monoclinic CdMgSb4 [C2]
functional: r2SCAN+rVV10
formation enthalpy: -0.14 eV atom⁻¹

orthorhombic V3Ti2O10 [Pmn2_1]
functional: HSEsol
formation enthalpy: -2.88 eV atom⁻¹

monoclinic TaSn2Pb4SbO13 [C2]
functional: r2SCANh
formation enthalpy: -1.86 eV atom⁻¹

Li5Sr2Mg2O2F9 [P4mm]
functional: r2SCAN
formation enthalpy: -3.43 eV atom⁻¹

orthorhombic Ga2MgO4 [Pnma]
functional: r2SCAN
formation enthalpy: -2.27 eV atom⁻¹

tetragonal TiHf2O6 [P4_2/mnm]
functional: r2SCAN+U
formation enthalpy: -3.65 eV atom⁻¹

rhombohedral SnTi2BaO6 [R3m]
functional: r2SCAN
formation enthalpy: -2.92 eV atom⁻¹

BaMoO4 [Pnma]
functional: r2SCAN+U
formation enthalpy: -2.62 eV atom⁻¹
experiment: BaMoO4 (I41/a): formation enthalpy -370 kcal/mol, or -2.67 eV/atom (298 K)

tetragonal Sn3Ge [P-4m2]
functional: r2SCAN
formation enthalpy: 0.04 eV atom⁻¹

triclinic Zn2CdMgSi3As6S [P1]
functional: r2SCANh
formation enthalpy: -0.43 eV atom⁻¹

monoclinic Mo2Al2BiSmO12 [Pc]
functional: r2SCAN+U
formation enthalpy: -2.57 eV atom⁻¹

orthorhombic PtNiMg2Ca8 [Imm2]
functional: r2SCAN
formation enthalpy: -0.25 eV atom⁻¹

tetragonal CaLiO [P4/mmm]
functional: r2SCAN
formation enthalpy: -1.91 eV atom⁻¹

orthorhombic Zr7Hf11N24 [Amm2]
functional: HSE06
formation enthalpy: -1.69 eV atom⁻¹

HoScB4 [P6/mmm]
functional: r2SCAN
formation enthalpy: -0.78 eV atom⁻¹

monoclinic BaI2O6 [P2_1]
functional: r2SCAN+rVV10
formation enthalpy: -1.11 eV atom⁻¹
experiment: BaI2O6 (C2/c): formation enthalpy -997.5 kJ/mol, or -1.149 eV/atom (298 K)